{"formula": "am-HfO2 with a surface F concentration of 6.7 at./nm²", "case": "Cl atom (bonded to Ta, and to Hf of the surface; one of 2 alike) of intact adsorbed TaCl5, surface concentration Γ = 0.84 nm⁻²", "xc": "PBEsol ΔSCF on r2SCAN+rVV10 geometries", "remark": "its lab check passed, but had no case like this; one small patch, and a learned potential made the glass; the surface is metastable, as it has a lower form", "core-level Cl 2p3/2 binding energy (from the vacuum level of the adsorbate-free surface, calibrated to one measured line) [eV]": 205.26}
{"formula": "cubic ScAl", "sg": "Pm-3m", "case": "interstitial boron, lowest-energy site, B coordinated by 2 Al and 4 Sc, B from B2H6 with H2 as by-product", "xc": "r2SCAN", "remark": "not checked against measurements", "solution energy (without zero-point energy) [eV]": 1.08, "solution energy (with zero-point energy) [eV]": 0.76}
{"formula": "ZrSiO4", "sg": "I41/amd", "case": "La on Zr's site, with the pure elements as reservoirs", "xc": "rev-vdW-DF2 with HSE06 band edges", "remark": "not checked against measurements", "formation energy with Fermi level in mid gap [eV]": 1.85, "most stable charge with Fermi level in mid gap [e]": -1}
{"formula": "RuTi", "sg": "Pm-3m", "case": "Be on Ru's site", "xc": "r2SCAN", "remark": "not checked against measurements", "solution energy (against bulk Be and bulk Ru) [eV]": 1.58}
{"formula": "process e⁻ + HfF4(PH3) → HfF4⁻ + PH3 (DEA, gas phase)", "xc": "CCSD(T)//ωB97X-D3(BJ)", "remark": "not checked against measurements", "thermochemical threshold energy at 0 K [eV]": 0.00}
{"formula": "single Mn adatom on W(110)-(2×1)-O with 0.5 ML of O in threefold hollow sites", "case": "reacted surface configurations included", "xc": "r2SCAN+rVV10", "remark": "this method missed its lab check; it reacts with the surface, and a lower structure may well be missing", "binding energy against the free atom (positive if bound) [eV]": 2.72}
{"formula": "Co(CH2CHCH2)(ads) → Co(CH2CHCH)(ads) + H(ads) on CoSi2(110) with mixed Co/Si termination", "xc": "harmonic transition-state theory on rev-vdW-DF2", "remark": "this method missed its lab check on barriers; the surface itself rearranges", "log10 of the forward rate constant in s⁻¹ (200 °C)": 6.6, "log10 of the forward rate constant in s⁻¹ (300 °C)": 7.7, "log10 of the forward rate constant in s⁻¹ (400 °C)": 8.5, "log10 of the backward rate constant in s⁻¹ (300 °C, per site at unit coverages)": 8.5}
{"formula": "SiH3 adsorbed on Si-terminated PtSi(011) (axes b < a < c) precovered with 5.1 F per nm²", "case": "1.58 nm² cell", "xc": "rev-vdW-DF2", "net Bader charge on the adsorbate [e]": 0.39, "work function change on adsorption [eV]": -0.11, "highest harmonic wavenumber of the adsorbate [cm-1]": 2193}
{"formula": "amorphous InGaZnO4 with 6.9 OH per nm²", "case": "C atom (in C6H17HfN2O; bonded to 3 H and C; one of 2 alike) of the adsorbed product of the step O-Hf(NEtMe)3* + H2O → O-Hf(NEtMe)2(OH)* + HNEtMe (earlier: Hf(NEtMe)4 binds at O-H and loses NEtMe as HNEtMe), coverage 0.86 per nm²", "xc": "r2SCAN+rVV10", "remark": "one small patch, and a learned potential made the glass; the surface is metastable, as it has a lower form; the product may have lower forms", "bond length C-H [Å]": 1.09, "bond length C-C [Å]": 1.53, "height above the adsorbate-free surface's top heavy atom [Å]": 2.1}
{"formula": "a-In–Ga–Zn–O with cation ratio In:Ga:Zn = 1:3:6", "case": "Zn atom (neighbours O at 1.84, 1.85 and 1.96 Å; nearest metal Zn at 2.96 Å; 2.01 Å from the defect) at an O vacancy (charge +2; the missing O was bonded to 1 Ga and 3 Zn; nearest metals Zn at 2.0 Å, Zn at 2.0 Å, Ga at 2.2 Å, Zn at 2.8 Å and Ga at 3.0 Å)", "xc": "HSE06 ΔSCF on r2SCAN geometries", "remark": "not checked against measurements; a learned potential made the glass; includes a lasting rearrangement of the glass; without the cell's charged background, about 0.2 eV higher per unit of positive charge", "core-level Zn 2p binding-energy shift (relative to its element's mean in the defect-free film) [eV]": 1.12}
{"formula": "TaN", "sg": "P-62m", "case": "Ga on N's site, rich limits set by the pure elements or spontaneous vacancies, ignoring other compounds", "xc": "PBEsol on r2SCAN geometries", "remark": "not checked against measurements; may not be converged with the cell's size", "solution energy (Ta-rich, Ga from bulk Ga) [eV]": 5.13, "solution energy (N-rich, Ga from bulk Ga) [eV]": 7.82}
{"formula": "polar orthorhombic Hf0.5Zr0.5O2 whose cation sites are 3.12% Al and 3.12% Sc, with 1.56% of the O sites vacant to compensate", "case": "no applied stress, one quasirandom Hf15Zr15AlScO63 supercell, single-domain homogeneous reversal by way of the T phase (P4_2/nmc)", "xc": "PBEsol", "remark": "not checked against measurements", "switching barrier [meV per formula unit]": 45.0, "energy of the reversed state relative to the start, with the dopants left in place [meV per formula unit]": 13.4, "spontaneous polarization (half the charge switched along c) [μC/cm²]": 48.8}
{"formula": "amorphous Ga-Zn-O with Ga:Zn = 2:1", "case": "Ga atom (with a share of the trapped electrons; neighbours O at 1.87, 1.92 and 1.98 Å; nearest metal Ga at 2.45 Å; 1.82 Å from the defect) at an O vacancy holding one H (charge -1; as H on metal; the missing O was bonded to 3 Ga; nearest metals Ga at 1.7 Å, Ga at 1.8 Å, Ga at 2.2 Å, Zn at 2.9 Å and Ga at 3.1 Å)", "xc": "LAK ΔSCF on r2SCAN geometries", "remark": "not checked against measurements; a learned potential made the glass; metals trap two of the electrons; without the cell's charged background, about 0.2 eV higher per unit of positive charge", "core-level Ga 2p binding-energy shift (relative to its element's mean in the defect-free film) [eV]": -0.19}
{"formula": "wurtzite AlN", "sg": "P63mc", "case": "Ca on Al's site next to Si on Al's site, charge +1, spin 1/2, about C1 symmetry, nucleus: N with 3 Al at 1.90 to 1.94 Å and 1 Ca at 2.22 Å, with the most spin", "xc": "HSE06", "net p spin on the atom (in its PAW sphere) [electrons]": 0.495}
{"formula": "As vacancy plus F close to the interface between Al2O3 and the cation-terminated (001) face of In0.5Ga0.5As", "case": "interface 1 (cation-terminated upper (001) face of In0.5Ga0.5As under Al2O3), 4.9 Å into In0.5Ga0.5As", "xc": "r2SCAN", "remark": "one site in one model; one charge is only metastable; includes a wider rearrangement of the stack; the same calculation in HSE06 missed its lab check", "transition level above valence band of In0.5Ga0.5As (+2/+1) [eV]": 0.40, "transition level above valence band of In0.5Ga0.5As (+1/0) [eV]": -0.08}
{"formula": "sapphire (Al2O3)", "case": "yttrium–oxygen complex (Y_Al–O_i), charge +1, spin 1/2, about C1 symmetry, nucleus: O with 3 Al at 1.85 to 1.98 Å and 1 Y at 2.31 Å, 3.34 Å from the atom with the most spin", "xc": "DD-PBE0 on HSE06 geometries", "isotropic ¹⁷O hyperfine coupling a [MHz]": -12.6, "axial ¹⁷O hyperfine coupling b (A∥ = a + 2b) [MHz]": -7.21, "quadrupole coupling eQVzz/h of ¹⁷O [MHz]": 2.56, "net spin on the atom (in its Voronoi cell) [electrons]": 0.039}
{"formula": "fragmentation of SiH3N(C(CH3)(NCH(CH3)2))(CH(CH3)2) adsorbed on Cu(111) into the surface species SiH3 and N,N'-diisopropylacetamidinate", "case": "iPr-amd: N,N'-diisopropylacetamidinate", "xc": "r2SCAN+rVV10//rev-vdW-DF2", "remark": "the same calculation in rev-vdW-DF2 missed its lab check; a lower, chelated state may have been missed", "activation barrier from the adsorbed reactant [eV]": 0.49}
{"formula": "WSi2", "sg": "I4/mmm", "case": "interstitial P, under 1 bar each of PH3 and H2, if no compound forms", "xc": "RPBE on rescaled r2SCAN geometries", "remark": "not checked against measurements", "log10 of the solubility in P atoms per host atom (100 °C)": -84.8, "log10 of the solubility in P atoms per host atom (400 °C)": -46.6, "log10 of the solubility in P atoms per host atom (800 °C)": -28.8}
{"formula": "Ge(111), with one H on each top Ge atom", "case": "etch step (*Ge)SiH3 + H2O(g) → *GeH + SiH3(OH)(g) (H2O breaking the last Si-Ge back bond), 1.25 nm² cell", "xc": "r2SCAN+rVV10", "remark": "its k-points omit Γ, so the gap may be too wide", "highest occupied level of the slab (before the step, relative to vacuum) [eV]": -4.67, "lowest unoccupied level of the slab (before the step, relative to vacuum) [eV]": -3.19, "highest occupied level of the slab (after the step, with any gaseous product gone, relative to vacuum) [eV]": -4.69}
{"formula": "wurtzite GaN", "sg": "P63mc", "case": "As on N's site next to Be on Ga's site, charge +1, Cs symmetry, local vibrational mode: the 4th highest of 7, in a phonon gap", "xc": "r2SCAN", "remark": "the structure may be metastable in r2SCAN; the structure changed as it relaxed", "share of the mode's kinetic energy (on an N 1.70 Å from the defect's Be, the higher in share of 2 such)": 0.24, "share of the mode's kinetic energy (on an N 1.70 Å from the defect's Be, the lower in share of 2 such)": 0.22, "share of the mode's kinetic energy (on an N 1.71 Å from the defect's Be)": 0.17, "share of the mode's kinetic energy (on the defect's Be)": 0.11}
{"formula": "arsenic dangling bond backed by two gallium atoms in the vicinity of the interface of Al2O3 with arsenic-terminated GaAs(001)", "case": "0.7 Å into the GaAs from interface 1, the upper As-terminated (001) face of GaAs against Al2O3, total charge 0, reaction: among the atoms of As-H + H2O, a step that breaks As-H and O-H and forms As-As, Al-O and H-H", "xc": "HISS", "remark": "one path at one site in one model; not checked against measurements", "reaction energy (final less initial state) [eV]": -0.59}
{"formula": "VN", "sg": "P-6m2", "case": "Ca migration by the vacancy mechanism, on V's site, paired with a vacancy of V, rich limits set by the pure elements or spontaneous vacancies, ignoring other compounds", "xc": "RPBE on r2SCAN geometries", "remark": "the same calculation in r2SCAN missed its lab check; a structure wasn't relaxed in its final electronic state; diffusion in real samples may be far faster", "activation energy of diffusion with equilibrium vacancies (V-rich) [eV]": 5.70, "activation energy of diffusion with equilibrium vacancies (N-rich) [eV]": 3.75}
{"formula": "CH2CCHNCH* on Al/Cu-terminated θ-CuAl2(101)", "xc": "rev-vdW-DF2", "shortest bond from adsorbate C to surface Al [Å]": 2.01, "shortest bond from adsorbate C to surface Cu [Å]": 2.03, "shortest bond from adsorbate N to surface Al [Å]": 1.94, "longest C-H bond length within the adsorbate [Å]": 1.10, "longest C-N bond length within the adsorbate [Å]": 1.41, "longest C-C bond length within the adsorbate [Å]": 1.46}
{"formula": "a shorted capacitor of wurtzite AlN (0001) between Ti-ended TiN(111) electrodes", "case": "8 cation planes thick, rock-salt TiN strained to fit the film, abrupt single-domain model, with 2/3 N added for each outermost cation at its top interface, at the bottom electrode", "xc": "PBEsol on r2SCAN+rVV10 geometries", "remark": "the same calculation in r2SCAN+rVV10 missed its lab check; an electrode reconstructed; includes any change in the interface's bonding", "change in the electron barrier on polarization switching (pointing away from the electrode minus toward it) [eV]": -0.30}